- clean (-111)-oriented monoclinic ZrO2 surface, surface Zr atom (bonded to 6 O, and to F of the adsorbate; 1.4 Å below the adsorbate-free surface's top heavy atom) beside intact adsorbed hexafluoroacetylacetone (enol), areal coverage of 0.75 per square nanometer: r2SCAN ΔSCF on r2SCAN+rVV10 geometries (remark: its lab check passed, but had no case like this; its calibration, in a metal, may not carry over; at best metastable, as a reacted form is lower; less sure for a transition metal in a compound) Zr 3d5/2 BE (vs. E_vac of the adsorbate-free surface, one-point calibration to experiment) 186.89 eV
- AlHI2 adsorbed on Al3Sc(111) exposing both Al and Sc atoms: rev-vdW-DF2 (remark: this method missed its lab check on binding energies; some starts fell apart, so it may be short-lived) ΔG_ads (harmonic approximation, 200 °C, 10 Pa) -0.94 eV, ΔG_ads (harmonic approximation, 300 °C, 10 Pa) -0.68 eV, ΔG_ads (harmonic approximation, 400 °C, 10 Pa) -0.43 eV
- gaseous IrO2H2⁻, anion of: dihydridodioxoiridium: ωB97M-V//ωB97X-D3(BJ) (remark: a ground state's spin is unsure) ground-state multiplicity 3
- MoSi2 (moly disilicide) (I4/mmm, #139), Au on the Mo site: RPBE on r2SCAN geometries (remark: not checked against measurements; may not be converged with the cell's size) Au impurity formation energy, referenced to bulk Au and bulk Mo 3.82 eV
- fluorine incorporated in place of oxygen in the amorphous InGaZnO4 network, Fermi level at Ec, reference states 1/2 F2 and 1/2 O2, first shell of the O site before defect formation: Zn 1.97 Å, Ga 2.01 Å, In 2.11 Å, In 2.54 Å: r2SCAN meta-GGA (remark: a learned potential made the glass; not checked against measurements; one site in one model; in a larger cell the conduction band may take its electrons; includes a lasting rearrangement of the glass; a lower form of another sort isn't counted) defect formation energy, q = -1 0.65 eV
- gas-phase dissociation CH2(SiMe3)2⁺ → CH2SiMe3⁺ (rearranged) + SiMe3, parent molecule: bis(trimethylsilyl)methane: ωB97M-V//ωB97X-D3(BJ) (remark: not checked against measurements) E_diss at 0 K 1.65 eV
- one Rh atom on free-standing monolayer 1T-TiS2 with one S vacancy in the upper face: r2SCAN+rVV10 (remark: this method missed its lab check) binding energy at the most stable site, relative to the free atom (positive = bound) 4.89 eV, relative energy of the permeation transition state (reference: isolated atom) -3.50 eV, most favorable site energy measured from bulk rhodium 0.90 eV, energy at the through-sheet saddle point with respect to bulk rhodium 2.28 eV, energy at the global minimum site vs. adatom on the pristine sheet -0.29 eV, transition-state energy for passing through the sheet, relative to an adatom on the pristine sheet 1.10 eV
- amorphous In-Ga oxide (In:Ga = 3:1), Ga atom (bonded to 4 O; to 5 O without the defect; 3.62 Å from the defect) at an O vacancy (charge 0; the missing O was bonded to 4 In; nearest metals In at 1.8 Å, In at 2.2 Å, In at 2.3 Å, In at 2.4 Å and Ga at 3.6 Å): r2SCAN meta-GGA (remark: not checked against measurements; a learned potential made the glass; with the core hole its sign may differ) Ga 1s binding energy shift without final-state effects, relative to the Ga average in the defect-free film 0.38 eV, initial-state Ga 1s core-level shift (CLS) from the same atom's binding energy in the pristine structure 0.18 eV
- bare Cu(111), ordered monolayer of the carboxylic acid C9H18O2 (R-COOH → RCOO* + ½ H2, R = octyl), 4.55 molecules per nm², 1 per cell: rev-vdW-DF2 total number of gauche linkages in the tails 0 per cell, average number of molecule–surface bonds 2 per molecule, mean O_ads–Cu_surf bond length 1.99 Å
- chromium–tellurium neutral-atom pair in isolation, lowest-energy electronic solution found, vs. two non-interacting atoms: scalar-relativistic LDA (remark: not checked against measurements) E_int at R = 0.3 Å 7942.1 eV, E_int at R = 0.35 Å 5360.2 eV, E_int at R = 0.4 Å 3762.0 eV, E_int at R = 0.45 Å 2724.5 eV, E_int at R = 0.5 Å 1995.9 eV, E_int at R = 0.6 Å 1078.0 eV
- SiH2I2* → SiHI2* + H* on the Si-terminated NbSi2(10-12) surface: r2SCAN+rVV10//rev-vdW-DF2 (remark: the same calculation in rev-vdW-DF2 missed its lab check; it probably has a faster way to split; no saddle, as the path falls straight to the products; further bonds break past the saddle) maximum energy along the proposed reaction path, relative to the gas-phase reactant -1.39 eV
- SH substituting for Se in freestanding monolayer 2H-MoSe2: r2SCAN+rVV10 + SOC (remark: such values missed their lab check) (0/+1) CTL above the VBM 0.94 eV, (0/+1) CTL below the CBM 0.53 eV, position of the +1/0 defect transition level relative to E_vac -4.54 eV, (−1/0) CTL above the VBM 1.71 eV, (−1/0) CTL below the CBM -0.25 eV, position of the 0/-1 defect transition level relative to E_vac -3.77 eV
- clean GaN(10-10) surface, ordered monolayer of the thiol C12H26S (R-SH → RS* + H*, R = dodecyl, H* on a surface anion), coverage 3.04 molecules nm⁻², 1 per surface cell: rev-vdW-DF2 (remark: this kind of calculation missed its lab check) z_max(molecules) − z_max(uncoated surface), excluding H atoms 10.0 Å
- polar orthorhombic (Pca21) ZrO2 with Zn on 3.12% of the cation sites and Mo on 3.12% of the cation sites, stress-free, one quasi-random Zr30ZnMoO64 cell: HSE06 hybrid DFT tr(ε^S)/3 (static, relative) 27.1, κ along the long axis a (static, fixed strain) 21.7, static dielectric tensor component ε22 at constant strain 29.0, static k value along the polar c axis at fixed strain 30.5
- wurtzite-structure GaN with an overall cation-site Sc fraction of 50% and the dopants placed only in every other basal plane, no external stress, supercell composition Ga24Sc24N48, one polar domain: r2SCAN+rVV10 clamped-ion e33 -0.90 C m⁻², e33^int 2.54 C m⁻², clamped-ion elastic constant C33 309 GPa
- dissociation of adsorbed CH3CHCHC into adsorbed CH2CHCHC and H on W(110): RPBE//rev-vdW-DF2 (remark: not checked against measurements) reaction energy with each species adsorbed separately -0.56 eV